First-principles data

formula & space group & theory & result \\
\hline
Rb2CaNpO4 & P2/m & r2SCAN+U & magnitude of the Np spin magnetic moment with spin-orbit coupling 2.45 Bohr magnetons; net spin magnetisation including spin-orbit coupling 2.87 μB per formula unit \\
Nb5W4Mn & #123 & DFT-r2SCAN & magnitude of the Mn spin magnetic moment with spin-orbit coupling 2.60 Bohr magnetons; net spin magnetisation including spin-orbit coupling 1.05 μB per formula unit \\
Ra2SrNpO6 & #14 & r2SCAN+U & magnitude of the Np spin magnetic moment with spin-orbit coupling 0.98 Bohr magnetons \\
FeTi3Sn2(PO4)6 & #1 & r2SCAN+U & magnitude of the Fe spin magnetic moment with spin-orbit coupling 3.44 Bohr magnetons; net spin magnetisation including spin-orbit coupling 4.00 μB per formula unit \\
CoRh5Ir6 & #71 & DFT-r2SCAN & magnitude of the Co spin magnetic moment with spin-orbit coupling 2.01 Bohr magnetons; magnitude of the Rh spin magnetic moment with spin-orbit coupling 0.12 Bohr magnetons \\
Pt2NiGe & P4/mmm & DFT-r2SCAN & magnitude of the Ni spin magnetic moment with spin-orbit coupling 0.56 Bohr magnetons \\
Ba3Ce2UP6 & C2/m & r2SCAN+rVV10 & magnitude of the Ce spin magnetic moment with spin-orbit coupling 0.59 Bohr magnetons; magnitude of the U spin magnetic moment with spin-orbit coupling 1.34 Bohr magnetons \\
ScUCl6 & #12 & r2SCAN+rVV10 & magnitude of the U spin magnetic moment with spin-orbit coupling 2.53 Bohr magnetons \\
K2NpPuSe4 & #10 & r2SCAN+rVV10 & magnitude of the Np spin magnetic moment with spin-orbit coupling 3.58 Bohr magnetons; magnitude of the Pu spin magnetic moment with spin-orbit coupling 4.68 Bohr magnetons; net spin magnetisation including spin-orbit coupling 8.73 μB per formula unit \\
MnIrO6 & #5 & r2SCAN+rVV10 & magnitude of the Mn spin magnetic moment with spin-orbit coupling 2.20 Bohr magnetons; magnitude of the Ir spin magnetic moment with spin-orbit coupling 0.27 Bohr magnetons; magnitude of the O spin magnetic moment with spin-orbit coupling 0.16 Bohr magnetons \\
Cd4CrPaO8 & R3m & r2SCAN+U & magnitude of the Cr spin magnetic moment with spin-orbit coupling 2.43 Bohr magnetons \\
NiPt9Cu2 & #123 & DFT-r2SCAN & magnitude of the Ni spin magnetic moment with spin-orbit coupling 1.01 Bohr magnetons \\
NaBa4Pu3O12 & C2/m & r2SCAN+U & magnitude of the Pu spin magnetic moment with spin-orbit coupling 2.50 Bohr magnetons; net spin magnetisation including spin-orbit coupling 2.87 μB per formula unit \\
K3In3OsO8 & #166 & DFT-r2SCAN & magnitude of the Os spin magnetic moment with spin-orbit coupling 0.94 Bohr magnetons \\
CdNpO4 & #65 & r2SCAN+U & magnitude of the Np spin magnetic moment with spin-orbit coupling 0.88 Bohr magnetons \\
Sr2CoTeO6 & #2 & r2SCAN+U & magnitude of the Co spin magnetic moment with spin-orbit coupling 2.61 Bohr magnetons \\
RaVSi2O7 & I4/mmm & r2SCAN+U & magnitude of the V spin magnetic moment with spin-orbit coupling 0.70 Bohr magnetons \\
BiIrO4 & #14 & DFT-r2SCAN & magnitude of the O spin magnetic moment with spin-orbit coupling 0.04 Bohr magnetons \\
BiAmO3 & #12 & DFT-r2SCAN & magnitude of the Am spin magnetic moment with spin-orbit coupling 5.20 Bohr magnetons \\
TlCaUBr6 & #163 & r2SCAN+U & magnitude of the U spin magnetic moment with spin-orbit coupling 2.68 Bohr magnetons; net spin magnetisation including spin-orbit coupling 2.90 μB per formula unit \\
UVSe3 & #62 & DFT-r2SCAN & magnitude of the U spin magnetic moment with spin-orbit coupling 2.10 Bohr magnetons; magnitude of the V spin magnetic moment with spin-orbit coupling 2.27 Bohr magnetons; net spin magnetisation including spin-orbit coupling 4.89 μB per formula unit \\
TiVW & #2 & DFT-r2SCAN & magnitude of the Ti spin magnetic moment with spin-orbit coupling 0.37 Bohr magnetons \\
Cs2CuHgBr6 & I4/mmm & r2SCAN+rVV10 & magnitude of the Cu spin magnetic moment with spin-orbit coupling 0.43 Bohr magnetons \\
Ni4Pt7Al & #2 & DFT-r2SCAN & magnitude of the Ni spin magnetic moment with spin-orbit coupling 0.86 Bohr magnetons; net spin magnetisation including spin-orbit coupling 4.72 μB per formula unit \\
Ni2Pd3Pt & #12 & DFT-r2SCAN & magnitude of the Ni spin magnetic moment with spin-orbit coupling 1.05 Bohr magnetons; magnitude of the Pd spin magnetic moment with spin-orbit coupling 0.26 Bohr magnetons; magnitude of the Pt spin magnetic moment with spin-orbit coupling 0.39 Bohr magnetons; net spin magnetisation including spin-orbit coupling 3.08 μB per formula unit \\
MnPd5Bi & #123 & DFT-r2SCAN & magnitude of the Mn spin magnetic moment with spin-orbit coupling 4.22 Bohr magnetons; net spin magnetisation including spin-orbit coupling 4.57 μB per formula unit \\
Nb14WMn & #123 & DFT-r2SCAN & magnitude of the Mn spin magnetic moment with spin-orbit coupling 3.44 Bohr magnetons \\
Rb2YOs3O12 & #166 & DFT-r2SCAN & magnitude of the Os spin magnetic moment with spin-orbit coupling 0.27 Bohr magnetons; net spin magnetisation including spin-orbit coupling 2.17 μB per formula unit \\
RaAm(CO3)2F & #166 & DFT-r2SCAN & magnitude of the Am spin magnetic moment with spin-orbit coupling 5.27 Bohr magnetons; net spin magnetisation including spin-orbit coupling 5.83 μB per formula unit \\
Na3U2NpS6 & #12 & DFT-r2SCAN & magnitude of the U spin magnetic moment with spin-orbit coupling 2.38 Bohr magnetons; magnitude of the Np spin magnetic moment with spin-orbit coupling 3.54 Bohr magnetons \\
V2Rh3Pt3 & Pmmm & DFT-r2SCAN & magnitude of the V spin magnetic moment with spin-orbit coupling 1.15 Bohr magnetons; magnitude of the Rh spin magnetic moment with spin-orbit coupling 0.37 Bohr magnetons; net spin magnetisation including spin-orbit coupling 1.00 μB per formula unit \\
Tl3LaCe2Se6 & #12 & r2SCAN+rVV10 & magnitude of the Ce spin magnetic moment with spin-orbit coupling 0.97 Bohr magnetons \\